First-principles data

Formula, Symmetry, Case, Theory, Result
GeHfSiZr, Pmma, fixed HfTiSiGe cell, r2SCAN, theoretical band gap 0.00 eV
MoSi₆W₂, C222, -, PET-OMat-S (machine-learned potential), volume 13.6 Å³/atom
CoHfSi₂W, I4̄m2, under biaxial strain of +1.5% in the (001) plane, PBEsol, strain normal to the (001) plane -1.682 %
Sn2PNCl2, -, sheet, PBEsol, formation energy -0.23 eV/atom